At the DFT (r2SCAN) level, neutral Vac_Si in ZrSiO4 in Imm2, #44 (pure-element reservoirs, 36-atom supercell) (remark: doubtful: it includes the strain energy of another functional's geometry) shows a defect formation energy of 14.40 eV.

According to rSCAN, a neutral Ge vacancy (next to 1 Ge and 3 Si) in Ge3Si5 in Amm2 (32-atom cell, Ge-rich) (remark: doubtful: it includes the strain energy of another functional's geometry) has a defect formation energy of 3.73 eV.

According to DFT (PBE), neutral In_N in B1 InN (In-rich case, periodic cell with 32 atoms) (remark: doubtful: it includes the strain energy of another functional's geometry) has a defect formation energy of 8.77 eV.

At the PET-OMat-S (machine-learned potential) level, neutral Vac_N in sinoite (Si2N2O) (pure-element reservoirs, 30-atom supercell) shows a defect formation energy of 5.15 eV.

At the DFT (r2SCAN) level, neutral Vac_O (next to 1 Si) in Zn4GeSiO8 in I-4, #82 (pure-element reservoirs, 42-atom supercell) shows a defect formation energy of 5.38 eV.

According to PET-OMat-S (machine-learned potential), a neutral Ca vacancy (10-fold site) in Ca3In2As4 in Pnnm (36-atom cell, from the pure elements) has a defect formation energy of 3.72 eV.

According to RPBE, neutral Zn_i in Be3ZnO3Se in Pm, #6 (pure-element reservoirs, 32-atom supercell) (remark: doubtful: it includes the strain energy of another functional's geometry) has a defect formation energy of 2.94 eV.

At the PBEsol+D3(BJ) level, a neutral Xe interstitial in Na4Br3Cl in P4/mmm (under +1% of biaxial strain in the (001) plane, 32-atom cell, from the pure elements) (remark: doubtful: it includes the strain energy of another functional's geometry) shows a defect formation energy of 2.08 eV.

At the MACE-MPA-0 (machine-learned potential) level, a neutral N vacancy in Hf3CN2 in I4/mmm (30-atom cell, from the pure elements) shows a defect formation energy of 3.73 eV.

According to DFT (PBEsol), neutral Vac_Mg in MgCdZn2O4 in Pm, #6 (pure-element reservoirs, 32-atom supercell) has a defect formation energy of 7.90 eV.

According to PW91, neutral Vac_Te in CuBiOTe in P4/nmm, #129 (pure-element reservoirs, 32-atom supercell) (remark: doubtful: it includes the strain energy of another functional's geometry) has a defect formation energy of 1.66 eV.

According to DFT (LDA), a neutral Li interstitial in W2Mo2SSe7 in Cm (24-atom cell, from the pure elements) (remark: doubtful: it includes the strain energy of another functional's geometry) has a defect formation energy of -0.48 eV.

At the DFT (PBE) level, neutral K_i in KNaH2S2 in Pm, #6 (pure-element reservoirs, 36-atom supercell) shows a defect formation energy of 0.69 eV.

According to PET-OMAD-S (machine-learned potential), a neutral Ru vacancy (next to 8 Ga) in Ru6Ga5Al in Pmmm (24-atom cell, from the pure elements) has a defect formation energy of 0.23 eV.

At the DFT (PBEsol) level, a neutral Si vacancy (site 3 of 7) in GeSi7 in Pm (32-atom cell, Ge-rich) (remark: doubtful) shows a defect formation energy of 3.19 eV.

According to MACE-MPA-0 (machine-learned potential), a neutral Pd-on-Fe antisite (next to 4 Co, 4 Fe, 2 Ni and 2 Pd) in Fe6Co3PdNi2 in Cmmm (24-atom cell, from the pure elements) has a defect formation energy of 0.07 eV.